Calculated properties

[r2SCAN+rVV10] amorphous Ge11Te89 (remark: a learned potential made the glass; its conductivities tend to be high): Cahill-Pohl minimum thermal conductivity at 300 K = 0.22 W m-1 K-1, Cahill–Pohl κ_min(T → ∞) = 0.23 W m-1 K-1, vL = 2.15 km/s, vT = 1.14 km/s
[r2SCAN+rVV10] amorphous Hf54Zr33Al13 oxide (remark: a learned potential made the glass): Cahill-Pohl minimum thermal conductivity at 300 K = 1.0 W m-1 K-1, Cahill–Pohl κ_min(T → ∞) = 1.1 W m-1 K-1, vL = 5.28 km/s, vT = 2.77 km/s
[hybrid DFT (HSE06)] amorphous AlMgO (atomic ratio Al:Mg:O = 28.6:14.3:57.1), Rh incorporated on the Mg site (RhMg) (remark: this method failed its lab check; a learned potential made the glass): σ of ε(+2/+1) − E_VBM over sites = 0.29 eV, σ of ε(+1/0) − E_VBM over sites = 0.19 eV, σ of ε(0/-1) − E_VBM over sites = 0.14 eV
[DFT (r2SCAN)] amorphous YO (atomic ratio Y:O = 40:60), Bi incorporated on the Y site (BiY), site-mean value, εF = 0 at VBM, reference phases: bismuth (rhombohedral), yttrium (hcp) (remark: the same calculation in HSE06 failed its lab check; a learned potential made the glass): ΔHf of the defect, charge state +2 = 4.96 eV, ΔHf of the defect, charge state +1 = 5.81 eV, ΔHf of the defect, charge state 0 = 6.37 eV, ΔHf of the defect, charge state -1 = 9.60 eV